SnTi2PbO6 (Fm-3m) by DFT-LDA (remark: doubtful) -> mean electron mass 0.64 m_e
antimony sesquioxide (Sb2O3) (P-3m1) by revTPSS (remark: doubtful: the gap is so narrow that the bands may be inverted) -> mean electron mass 0.21 m_e
Cu2ZnHfS4 (I-4), +1% uniaxial strain along [110] by DFT (PBE) -> mean electron mass 0.58 m_e
ZrSi2O6 (C222), +1% [100] uniaxial strain by DFT (PBE) -> mean electron mass 0.62 m_e
HgMgS2 (R3m) by GLLB-SC -> mean electron mass 0.16 m_e
ZnHgCd2S4 (P3m1), +1.6% isotropic strain within the (0001) plane by DFT (PBE) -> mean electron mass 0.09 m_e
Nb2TaK3O9 (Amm2) by DFT (PBEsol) -> mean electron mass 0.44 m_e
InSc3N4 (C2/m), -3% biaxial (001) strain at constant perpendicular cell length by DFT (PBE) -> mean electron mass 0.44 m_e
Ga2Sc2YN5 (R3m) by DFT-LDA -> mean electron mass 0.42 m_e
BaNiF4 (Cmc21), +1.5% uniaxial strain along [100] by DFT (PBEsol) (remark: doubtful) -> mean electron mass 1.66 m_e
2H-aluminium nitride, +0.5% [0001] uniaxial strain by DFT (PBEsol) -> mean electron mass 0.30 m_e
Hf2ZrO6 (C222) by DFT (PBE) -> mean electron mass 0.62 m_e
Ti2Si3C5 (P3m1), +1.6% [1-100] uniaxial strain by DFT (PBEsol) -> mean electron mass 0.81 m_e
Sn3GeO8 (P2), +1% [010] uniaxial strain by rSCAN -> mean electron mass 0.21 m_e
MoWSe4 (P-6m2), +2% isotropic strain within the (0001) plane by GFN1-xTB (tight binding) (remark: doubtful: it relaxed to a cell whose proportions differ from the given one's by over 8%) -> mean electron mass 0.94 m_e
Na2HCl (R-3m) by PBE+D2 -> mean electron mass 0.53 m_e
SnHfSrBaO6 (Pmmm), -1.6% [010] uniaxial strain by DFT (r2SCAN) -> mean electron mass 0.37 m_e
lead zirconate titanate 50/50 (Pb2ZrTiO6) (P4/mmm) by DFT (PBEsol) (remark: doubtful) -> mean electron mass 0.78 m_e
AsSb3STe5 (R3m) by LAK (remark: doubtful: the gap is so narrow that the bands may be inverted) -> mean electron mass 0.15 m_e
ScBN2 (P3m1), pressurized to 5 GPa by DFT (PBEsol) (remark: doubtful) -> mean electron mass 1.03 m_e
Ge2ZrSiO6 (Pmm2), with the lattice vectors of Ge2ZrTiO6 by mBJ -> mean electron mass 0.49 m_e
WMo2S6, sheet, +3.6% biaxial strain in its plane by GFN1-xTB (tight binding) -> mean electron mass 0.46 m_e
Pb7SeTe6 (C2/m) by DFT (PBEsol) (remark: doubtful) -> mean electron mass 0.14 m_e
Au3NbSe4 (P-43m) by DFT (PBEsol) -> mean electron mass 0.21 m_e